| compound | symmetry | case | theory | phonon frequency below which 50% of the heat is carried for a grain size of 100 nm [1/cm] | phonon frequency below which 90% of the heat is carried for a grain size of 100 nm [1/cm] |
|---|---|---|---|---|---|
| FeOF | Pnma | for T = 600 K | r2SCAN+U | 98 | 398 |
| Gd5Lu3O12 | I212121 | for T = 300 K | r2SCAN | 66 | 139 |
| Ca3AsBr3 | Pm-3m | for T = 300 K | r2SCAN+rVV10 | 102 | 174 |
| Ca5Al2P6 | Pbam | at 300 K | r2SCAN | 90 | 195 |